First-principles data

r²SCAN+rVV10 predicts that NaPbP in No. 186 has a magnetic moment of 0.00 μB/atom. DFT (PBEsol) gives ScNi2In in No. 225 a magnetic moment of 0.00 μB/atom. DFT (r2SCAN) predicts that LaThIrC2 in No. 107 has a magnetic moment of 0.00 μB/atom. DFT (r2SCAN) gives Ca3B2N3 in Cmmm a magnetic moment of 0.00 μB/atom. DFT (r2SCAN) gives Sc2NiPd in No. 225 a magnetic moment of 0.00 μB/atom. DFT (r2SCAN) gives LiCoSi in No. 129 a magnetic moment of 0.00 μB/atom. DFT (PBE) predicts that RuPdB2 in P-6m2 has a magnetic moment of 0.00 μB/atom. DFT (PBEsol) predicts that Ca2AlNbO6 in R-3 has a magnetic moment of 0.00 μB/atom. DFT (PBEsol) gives BaAg2Tl in C2/m a magnetic moment of 0.00 μB/atom. r²SCAN+rVV10 gives LiOsAs in No. 129 a magnetic moment of 0.00 μB/atom. r²SCAN+D4 predicts that YHO in No. 62 has a magnetic moment of 0.00 μB/atom. r²SCAN+rVV10 gives Zn2Se7 in C2 a magnetic moment of 0.00 μB/atom.